{"compound": "Hf3Te2", "space_group": "I4/mmm", "method": "rVV10", "N(E) within ~0.4 eV of E_F [states/eV per atom]": 0.622}
{"compound": "Y₆C₂NO₃", "space_group": "C2/m", "system": "under an applied pressure of 4 GPa", "method": "r2SCAN-L", "N(E) within ~0.4 eV of E_F [states/eV per atom]": 0.136}
{"compound": "Ag2Cu2Al5In3", "space_group": "Fmm2", "method": "HISS", "N(E) within ~0.4 eV of E_F [states/eV per atom]": 0.253, "maximum zone-centre vibrational frequency of the computational cell [1/cm]": 273.9, "AgCuIn₄–AgCuAl₄ mixing energy (P4/mmm endmembers as reference) [meV/atom]": 54.42}
{"compound": "rock-salt YSe", "space_group": "Fm-3m", "method": "LDA", "N(E) within ~0.4 eV of E_F [states/eV per atom]": 0.489}
{"compound": "SrNbO₂", "space_group": "C2/m", "system": "keeping the SrVO₂ lattice", "method": "r²SCAN", "N(E) within ~0.4 eV of E_F [states/eV per atom]": 0.538}
{"compound": "ordered Zr₀.₅Ti₃.₅CN", "space_group": "Imm2", "method": "OFR2", "N(E) within ~0.4 eV of E_F [states/eV per atom]": 0.579, "Zr₄CN–Ti₄CN mixing energy (Cmmm endmembers as reference) [meV/atom]": 23.19}
{"compound": "MgMnPt₂", "space_group": "Cmmm", "method": "HSE06", "N(E) within ~0.4 eV of E_F [states/eV per atom]": 0.195, "spin polarization near the Fermi level [%]": -10.37, "maximum atom-resolved spin moment [μB]": 4.404}
{"compound": "YHfIr₂", "space_group": "P4/mmm", "method": "r2SCAN+SOC", "N(E) within ~0.4 eV of E_F [states/eV per atom]": 0.593}
{"compound": "TaIr₃Al₂", "space_group": "P4/mmm", "method": "LDA", "N(E) within ~0.4 eV of E_F [states/eV per atom]": 0.288}
{"compound": "LaZn₂HgSi", "space_group": "Fmm2", "method": "r²SCAN", "N(E) within ~0.4 eV of E_F [states/eV per atom]": 0.270, "maximum zone-centre vibrational frequency of the computational cell [1/cm]": 300.2, "LaZn₃Si–LaHg₃Si mixing energy (I4mm endmembers as reference) [meV/atom]": -17.59}
{"compound": "Ba₃AlO₅", "space_group": "I4/mcm", "method": "AM05", "N(E) within ~0.4 eV of E_F [states/eV per atom]": 0.815}
{"compound": "Pt₃Pd₃Ag₃In₂Ga", "space_group": "Cmm2", "method": "BEEF-vdW", "N(E) within ~0.4 eV of E_F [states/eV per atom]": 0.318, "PtPdAgGa–PtPdAgIn mixing energy (P4mm endmembers as reference) [meV/atom]": 18.18}